{"compound": "Al7InN8", "space_group": "Cm", "system": "Nb(In), alloy with an ordered atomic arrangement", "method": "r2SCAN", "distance from the Nb atom to its nearest neighbour, N (charge +2) [Å]": 1.93, "displacement of the Nb atom from the lattice site (charge +2) [Å]": 0.05, "distance from the Nb atom to its nearest neighbour, N (charge +1) [Å]": 1.97, "displacement of the Nb atom from the lattice site (charge +1) [Å]": 0.11, "distance from the Nb atom to its nearest neighbour, N (charge 0) [Å]": 2.04, "displacement of the Nb atom from the lattice site (charge 0) [Å]": 0.26}
{"compound": "wurtzite aluminum nitride", "system": "Nb(Al)", "method": "HSE06", "distance from the Nb atom to its nearest neighbour, N (charge -1) [Å]": 2.08, "displacement of the Nb atom from the lattice site (charge -1) [Å]": 0.22, "distance from the Nb atom to its nearest neighbour, N (charge -2) [Å]": 2.11, "displacement of the Nb atom from the lattice site (charge -2) [Å]": 0.22}